Simulation summary

HSE06 hybrid DFT predicts that oxygen at the selenium position (O$_{Se}$) in Zn$_{4}$SeS$_{3}$ (space group P-43m) (chemically ordered alloy) has a distance between O and its nearest neighbor Zn in the 0 charge state of 2.06 Å and an O dopant offset from the lattice site at q = 0 of 0.01 Å.